First-principles data

When wurtzite GaN doped with 25% Gd on the cation sites (fully relaxed, one Ga36Gd12N48 SQS, lowest unconstrained polarization switching pathway found for 48 f.u.) is calculated with r²SCAN+rVV10 (remark: 4f levels left out), the volume per cation site at the transition state is 26.46 Å³, the ratio of lattice constants c/a at the transition state is 1.610 and the calculated VBM–CBM gap (at the transition state) is 1.79 eV.
We ran r²SCAN with half a core hole on an O atom (neighbours Ga at 1.83 Å (which has 4 O), Zn at 1.92 Å (4 O), In at 2.28 Å (6 O)) in amorphous 1:1:4 indium-gallium-zinc oxide (quenched sample #2, defects: none, rearranged to lower energy, broadening: 1 eV, energy calibration: measured ZnO peak) (remark: such values missed their lab check; a learned potential made the glass) and found that its X-ray absorption peak energy E_p (O K edge, 5th of 5 peaks) is 543.3 eV.
When one He atom in Al2SiO5 glass is calculated with rev-vdW-DF2 on r²SCAN+rVV10 geometries (remark: not checked against measurements; a learned potential made the glass; in some cells counted from a lower form of the glass), the median diffusion activation energy E_D (5 cells, maximum along the most favourable pathway through the glass, measured from the most stable site) is 0.97 eV.
We ran ωB97X-D3(BJ) on the gas-phase reaction SiCl3(CH2CH2CH3) + Si(NH2)(OSiH3)3 → SiCl2(NH2)(CH2CH2CH3) + SiCl(OSiH3)3 (second reactant: a molecular model of an amino group on oxide; surface modeled: silicon oxynitride) and found that its interatomic distance R(Si-N) of the newly created bond in the first product is 1.70 angstrom, its Mayer bond order between the newly bonded Si and N atoms in the first product is 1.28, its Hirshfeld atomic charge of silicon in product 1 is 0.40 e, its Si-Cl bond length in the second product (bond formed by the reaction) is 2.06 angstrom, its Mayer bond order of the new Si-Cl bond in the second product is 1.12 and its q_Hirshfeld(Si) at the reaction site in the second product is 0.57 e.
When a C atom (in C2H5O; bonded to 2 H, O and C) of reacted SiMe3(OEt) (split into C3H9Si (on O) and C2H5O (on Mo)) on Mo(110) with half a monolayer of O adsorbed at three-fold hollows in a (2×1) pattern (surface concentration Γ = 0.89 nm⁻²) is calculated with r²SCAN ΔSCF on r²SCAN+rVV10 geometries (remark: not checked against measurements; other products may be lower), the core-level C 1s binding-energy shift (relative to C bonded to 2 H, O and C in gaseous SiMe3(OEt), after adding the adsorbate-free surface's work function) is -0.72 eV, the initial-state part of the C 1s shift (relative to C bonded to 2 H, O and C in gaseous SiMe3(OEt), after adding the adsorbate-free surface's work function) is 1.52 eV and the final-state (screening) part of the C 1s shift (relative to C bonded to 2 H, O and C in gaseous SiMe3(OEt), after adding the adsorbate-free surface's work function) is -2.24 eV.
When an O atom (bonded to 1 In, 1 Ga and 1 Zn; 3.03 Å from the defect) at an O vacancy holding two H (charge 0; as two H on metals; the missing O was bonded to 2 Ga and 1 Zn; nearest metals Ga at 1.7 Å, Ga at 1.9 Å, Zn at 2.0 Å, Zn at 3.8 Å and In at 3.9 Å) in amorphous InGaZnO4 is calculated with r²SCAN (remark: not checked against measurements; a learned potential made the glass; with the core hole its sign may differ), the initial-state contribution to the O 1s binding energy shift from the average over O atoms in the defect-free film is -0.26 eV and the initial-state O 1s core-level binding energy shift relative to the same atom in the defect-free structure is 0.02 eV.
When the B_{Si}–H_{i} complex in sinoite (disilicon dinitride oxide) (charge +1, spin 1/2, about C1 symmetry, nucleus: Si with 1 O at 1.61 Å and 3 N at 1.69 to 1.80 Å, 1.8 Å from the atom with the most spin) is calculated with PBEsol on HSE06 geometries, the local spin population from Voronoi analysis is -0.001 electrons.
When the reaction SiHCl3* → SiCl3* + H* on Si-terminated MnP-type RhSi(011) (axes b < a < c) is calculated with harmonic transition-state theory on RPBE//rev-vdW-DF2, the log10(k_rev/s⁻¹) at 300 °C, per site at unit coverages is 6.4 and the base-10 logarithm of the reactive sticking coefficient at 300 °C is -7.3.
When the gas-phase reaction [ZnEtCl]2 → 2 ZnEtCl is calculated with ωB97M(2)//PBE0-D3(BJ) (remark: not checked against measurements), the dissociation enthalpy at 298 K is 66.7 kJ/mol.
We ran transition-state theory on r²SCAN+rVV10 on tricarbonyl(1,3-cyclohexadiene)ruthenium adsorbed on a full inhibitor layer of ethanol (bound by EtOH → C2H5O* + ½ H2; 5.7 per nm²), less one molecule per cell, on Ru(0001) (clean surface) (surface cell area 1.57 nm²) (remark: not checked against measurements; it binds more strongly between the inhibitors; with estimated vibrations) and found that its Arrhenius E_a for molecular desorption at 250 °C is 0.57 eV, its log₁₀ of the Arrhenius prefactor for desorption of the intact molecule, in s⁻¹, at 250 °C is 18.1, its log10 of the rate coefficient for molecular desorption in s⁻¹ at 150 °C is 11.3 and its log10 of the rate coefficient for molecular desorption in s⁻¹ at 250 °C is 12.6.
We ran r²SCAN+rVV10 on polar o-HfO2 with 6.25% of the cations replaced by Gd and 1.56% of the O sites left vacant as compensation ((111) film, biaxial strain ε = -2%, one quasi-random cation arrangement in a Hf30Gd2O63 cell) (remark: not checked against measurements) and found that its average low-frequency dielectric constant at constant strain is 20.3, its out-of-plane static dielectric constant at fixed strain is 21.4, its direction-averaged optical permittivity is 4.70, its static dielectric constant for E ∥ a (long axis), clamped cell is 18.0, its ε_b at fixed strain (static) is 21.3 and its static dielectric constant along the polar c axis at fixed strain is 21.6.
We ran r²SCAN on HSE06 geometries on the C_{O}–N_{O} complex in alpha-alumina (charge 0, spin 1/2, about C1 symmetry, nucleus: Al with 5 O at 1.86 to 2.02 Å and 1 C at 1.94 Å, 1.94 Å from the atom with the most spin) and found that its ²⁷Al C_Q is -12.9 MHz and its local spin population from Voronoi analysis is 0.002 electrons.